Simulation summary

With LDA, we obtain for the (20-21) surface plane of Rh3SnGe2 in P6/mmm, hexagonal a work function φ of 5.0 eV.
Calculations on the (110) surface plane of Nb5S4 in I4/m, tetragonal with r²SCAN yield a work function φ of 3.5 eV.
Calculations on the (001) surface plane of CaLaSi2 in Pmmn, orthorhombic with r²SCAN yield a work function φ of 1.9 eV.
With r²SCAN, we obtain for the (20-3) surface of TaGaAs in C2/m a work function φ of 4.6 eV.
Calculations on the (011) surface plane of AsTe5 in Cmmm, orthorhombic with r2SCAN+rVV10 yield a work function φ of 4.7 eV.
Calculations on the (21-37) surface of Cu6Ge in R-3m with r²SCAN yield a work function φ of 4.7 eV.
With r²SCAN, we obtain for the (110) surface plane of MnCoB2 in Amm2, orthorhombic a work function φ of 5.1 eV.
With r²SCAN, we obtain for the (11-20) surface of YGa2 in P6/mmm a work function φ of 4.3 eV.
With PBEsol, we obtain for the (001) surface plane of ThCr2Si2-type SrCo2Si2 (no spin) a work function φ of 1.7 eV.
With r2SCAN+rVV10, we obtain for the (10-11) surface plane of Zr2AlN MAX phase a work function φ of 3.9 eV.
With r²SCAN, we obtain for the (012) surface plane of Ni13Pd2 in P-1, triclinic a work function φ of 4.7 eV.
With r²SCAN, we obtain for the (001) surface of LiV4O10 in C2/m a work function φ of 5.3 eV.